* zinc telluride, O substituting for Te (O_Te), neutral, O relaxed off-center: r2SCAN O displacement from the ideal lattice site 0.51 angstrom